Calculated properties

HISS gives amorphous indium zinc oxide (1:3 In:Zn) with one O replaced by Cl (at an O site originally bonded to Zn at 1.98 Å, Zn at 2.03 Å, Zn at 2.04 Å, In at 2.06 Å, Fermi level at the conduction band minimum, against ½Cl2 and ½O2) (remark: a learned potential made the glass; not checked against measurements; one site in one model; the ion has left its site, so it's more like an interstitial near a neutral vacancy) a defect formation energy E^f[X^q] for q = -1 of 2.97 eV.
detailed balance with unit sticking on rev-vdW-DF2 predicts that AlH(CH3)2 adsorbed on the Al-terminated Al3Ti(110) surface (remark: this method missed its lab check on binding energies; some starts fell apart, so it may be short-lived) has a log10 of the thermal desorption rate constant k_des in s⁻¹ at 200 °C of 2.8, a log10 of the thermal desorption rate constant k_des in s⁻¹ at 300 °C of 5.4 and a log10 of the thermal desorption rate constant k_des in s⁻¹ at 400 °C of 7.2.
DD-r2SCAN predicts that C on B's site next to a vacancy of N in BN [F-43m] (in its lowest form at each charge) (remark: the pair may not be bound; not checked against measurements) has a relaxation volume in charge state +2 with the Fermi level at the valence band maximum of -0.2 Å^3, a relaxation volume in charge state +2 with the Fermi level at the conduction band minimum of 1.0 Å^3, a linear strain dependence of the formation energy under in-plane biaxial tension on (001), defect charge +2, Fermi level pinned at the valence band edge of 9 meV/%, a strain sensitivity of the defect formation energy under [110] uniaxial tensile stress, signed minimum over orientations (q = +2, Fermi level at VBM) of -3 meV/% and a max ∂E_form/∂ε for [110] uniaxial stress, tension positive, maximum taken over orientations, charge state q = +2, ε_F = VBM of 13 meV/%.
DD-PBE0 predicts that F on O's site in amorphous Ga-Zn oxide (Ga:Zn = 1:2) (at an O site originally bonded to Zn at 1.90 Å, Zn at 1.92 Å, Zn at 1.95 Å, Zn at 2.04 Å) (remark: a learned potential made the glass; not checked against measurements; one site in one model) has a reaction energy for filling the oxygen vacancy with ½F2 (charge state 0 → +1, Fermi level at the CBM, negative if favorable) of -3.48 eV and a reaction energy for filling the oxygen vacancy with ½F2 (charge state +2 → +1, Fermi level at the CBM, negative if favorable) of -5.22 eV.
HSE06 gives H in an interstitial position paired with a C dopant on an Al site in α-Al2O3 (charge +1, spin 1/2, about C1 symmetry, nucleus: Al with 6 O at 1.82 to 2.22 Å, 3.23 Å from the atom with the most spin) (remark: this charge is never the stable one; the isotropic part lacks core polarization) an a_iso(²⁷Al) of 12.4 MHz and a b(²⁷Al) = (A_∥ − A_iso)/2 of 1.27 MHz.
optB88-vdW//rev-vdW-DF2 predicts that the dissociation of adsorbed BNB into adsorbed BN and B on Mo(110) (remark: not checked against measurements) has a surface reaction energy ΔE, each adsorbate in its own cell of 0.09 eV.
rev-vdW-DF2 predicts that 2L-PtSe2 (antiparallel, AbC AcB → AbC BaC sliding) (sites lettered from the bottom, anions in capitals) (remark: the same calculation in r2SCAN+rVV10 missed its lab check; sensitive to the choice of valence shells) has a shear soliton width (Frenkel-Kontorova model) of 2.70 nm.
r2SCAN+rVV10 predicts that polar orthorhombic ZrO2 (space group Pca2_1) with 3.12% of the cations replaced by Lu and 3.12% by Ta (stress-free, one quasi-random Zr30LuTaO64 cell) has a ⟨ε^S⟩, static relative permittivity of 25.0, a clamped static relative permittivity along a (long axis) of 21.5, a static dielectric constant along b at fixed strain of 27.0 and a static relative permittivity ε_r along the polar c-axis at constant strain of 26.6.
r2SCAN gives polar orthorhombic ZrO2 (space group Pca2_1) with 3.12% of the cations replaced by Zn and 3.12% by Mo (stress-free, one quasi-random Zr30ZnMoO64 cell) (remark: not checked against measurements) a unit-cell dimension a of 5.289 Å, a b-axis lattice constant of 5.064 Å and a cell parameter c of 5.093 Å.
RPBE//r2SCAN+rVV10 predicts that the reaction In(PMe3)* + 3 F* → In vacancy + InF3(PMe3)(g) at a top In atom (originally bonded to 6 F) on InF3(01-12) (1.17 nm² cell) (remark: not checked against measurements) has an energy to desorb the etch product of 2.74 eV.
r2SCAN+rVV10 predicts that an isolated Bi atom on suspended single-layer h-BN containing a hexavacancy whose 6 edge atoms are each passivated by one H (at the transition state for passing through) has a sheet distortion energy (E_dist) of 3.10 eV.
LAK on r2SCAN geometries predicts that an H atom (of a hydroxyl; nearest O at 0.976 and 2.06 Å; its O has Ga at 1.97 Å (which has 5 O), Ga at 2.03 Å (5 O)) at interstitial H (charge +1; as a hydroxyl; nearest metals Ga at 2.5 Å, Ga at 2.5 Å, Ga at 2.7 Å, Ga at 2.7 Å and Ga at 2.8 Å) in a-In–Ga–Zn–O with cation ratio In:Ga:Zn = 1:4:1 (remark: such values missed their lab check, which had only other elements; a learned potential made the glass) has a nuclear quadrupole coupling constant C_Q of ²H of 0.264 MHz and an EFG asymmetry parameter η of 0.04.
DD-RSH-CAM predicts that a N dopant on an O site in ordered Hf0.5Zr0.5O2 [P-1] (an ordered alloy, on the 2i site with 1 Hf + 2 Zr + 1 O neighbours at a mean 2.20 Å) has a distance between N and its nearest neighbor Hf in the 0 charge state of 2.11 Å, a distance of the N atom from the lattice site, charge 0 of 0.05 Å, a distance between N and its nearest neighbor Zr in the -1 charge state of 2.00 Å and a distance of the N atom from the lattice site, charge -1 of 0.02 Å.
LDA gives the polar Pca2₁ phase of HfO2 with 3.12 cat.% Ba and compensating vacancies on 1.56% of O sites (stress-free, one quasi-random Hf31BaO63 cell, uniform polarization reversal through the tetragonal structure) (remark: not checked against measurements) a ferroelectric switching barrier of 78.3 meV per formula unit, an energy difference between the reversed and initial states at fixed dopant positions of 49.7 meV per formula unit and a switched charge density along c divided by two (P_s) of 51.3 μC/cm².
PBE0-D3(BJ)/SMD//B3LYP-D4 gives the aqueous cleavage of the Si-Ge bond of SiH2(OH)-Ge(GeH3)3 (a cluster model of SiGe) by F⁻ (3 further explicit waters, etchant at 1 mol/L, associative path) (remark: this method missed its lab check; ωB97M-V's barriers for Ge and SiGe are far above those from measured etch rates) an activation free energy at 25 °C (largest rise from the reactants or any earlier minimum) of 52.6 kJ mol⁻¹ and a log10(k_Eyring/s⁻¹) per bond at 25 °C with 1 mol/L etchant of 3.6.
PBEsol predicts that ruthenium cluster (n = 2) on a bare RuAl(110) substrate (lowest form found, unreacted with the surface) (remark: the same calculation in r2SCAN+rVV10 missed its lab check) has an energy released per atom when isolated adatoms aggregate into the cluster (positive if exothermic) of 0.16 eV, a detachment energy of one atom to an isolated adatom of 0.31 eV, an energy per atom relative to the bulk metal of 1.49 eV and a binding energy per atom relative to free atoms (positive = bound) of 6.28 eV.
harmonic transition-state theory on rev-vdW-DF2 gives the reaction cyclo[CH(SiH3)CHCHCHCH]* → (Cp)* + SiH3* on Ni/Si-terminated NiSi(111) (remark: this method missed its lab check on barriers; a much lower path may exist; the saddle is mainly another motion than the bond's breaking) a log10 of the forward rate coefficient in s⁻¹ at 200 °C of -2.7, a log10 of the forward rate coefficient in s⁻¹ at 300 °C of 0.0, a log10 of the forward rate coefficient in s⁻¹ at 400 °C of 2.0, a common logarithm of the rate constant of the back reaction in s⁻¹ per site, at 300 °C and unit coverages of -7.8 and a log10 of the reactive sticking coefficient at 300 °C of -3.6.
PBE0-D3(BJ)//ωB97X-D3(BJ) (ωB97X-V for some structures) predicts that the reactant complex (RC) of the oxidative addition Ni(CO)3(g) + CH3CH2I(g) → Ni(C2H5)I(CO)3(g) (singlet) (remark: not checked against measurements) has a relative enthalpy ΔH at 298 K (isolated reactants taken as zero) of -48.9 kJ mol⁻¹.
HSE06 on r2SCAN geometries gives an H atom (of a hydroxyl; nearest O at 1.002 and 1.62 Å; its O has Zn at 2.01 Å (which has 4 O), Zn at 2.02 Å (5 O), In at 2.17 Å (6 O)) at an O vacancy holding two H (charge +2; as one H on metal and a hydroxyl; the missing O was bonded to 1 In, 1 Ga and 1 Zn; nearest metals Ga at 1.8 Å, In at 2.4 Å, Zn at 2.5 Å, Zn at 3.0 Å and Ga at 3.6 Å) in amorphous InGaZnO4 (remark: such values missed their lab check, which had only other elements; a learned potential made the glass) a nuclear quadrupole coupling constant C_Q of ²H of 0.186 MHz and an EFG asymmetry parameter η of 0.02.
r2SCAN gives substitutional N on the O site at a pure-screw threading dislocation (b = c) in ZnO [P6_3mc] (Burgers vector [0001], line along [0001], lowest core structure found, one defect per 10.4 Å of line) (remark: this method missed its lab check in Si) a dislocation binding energy with the Fermi level at the middle of the band gap, positive if attractive, defect charge 0 in the bulk and +2 at the dislocation core of 0.99 eV, a binding energy to the dislocation in charge state +1 (positive = attractive) of 1.74 eV, a binding energy to the dislocation in charge state 0 (positive = attractive) of 0.75 eV and a binding energy to the dislocation in charge state -1 (positive = attractive) of 0.57 eV.
ωB97M-V//ωB97X-D3(BJ) gives gaseous SiH2(OEt)2 (name: diethoxysilane) an energy change of the cation on relaxation from the neutral geometry of -0.62 eV.
RPBE//rev-vdW-DF2 gives CH3NH2* → CH3* + NH2* on Al/Ir-terminated IrAl(110) (remark: not checked against measurements) a surface reaction energy ΔE, each adsorbate in its own cell of 0.13 eV.
transition-state theory on r2SCAN+rVV10 with PBEsol's prefactor gives a single Rh adatom at a B-type step on Rh(111) with In in every other edge site (remark: this method missed its lab check on barriers; the adatom is metastable, as it's lower once it enters or rearranges the surface; the slab's magnetism may be an artefact; the added element's arrangement is assumed; the prefactor is assumed, and may be tenfold off) an interlayer mass-transport rate per path, exchange mechanism, downward, at 25 °C of 2.8e+08 s⁻¹, an interlayer mass-transport rate per path, exchange mechanism, downward, at 100 °C of 1.7e+09 s⁻¹, an interlayer mass-transport rate per path, exchange mechanism, downward, at 250 °C of 1.3e+10 s⁻¹ and an interlayer mass-transport rate per path, exchange mechanism, downward, at 400 °C of 4.1e+10 s⁻¹.
HSE06 gives gamma-ZrH (r2SCAN structure) a ballistic conductance per unit area across the (001) plane of 0.640 ×10¹⁵ S/m², a ballistic conductance per unit area across the (100) plane of 0.303 ×10¹⁵ S/m², a ballistic conductance per unit area across the (110) plane of 0.302 ×10¹⁵ S/m², a ballistic conductance per unit area across the (101) plane of 0.455 ×10¹⁵ S/m² and a ballistic conductance per unit area across the (111) plane of 0.403 ×10¹⁵ S/m².